First-principles data

Ni₂Ge/AlGaSb₂(001) interface by DFT (r2SCAN) -> interfacial energy σ 0.87 J/m²
Sr₃Hf on top of a-SiO₂ by r²SCAN with HSE06 band edges (remark: a learned potential made the glass; doubtful) -> p-type Schottky barrier 6.28 eV
HfIr₃/InP(001) interface by DFT (r2SCAN) -> interfacial energy σ 0.24 J/m²
bilayer with TiNBr on top of CdI₂ by r²SCAN+rVV10 with HSE06 band edges (remark: this method failed a lab check: barrier for holes) -> band offset VBM(bottom layer) − VBM(top layer) 0.297 eV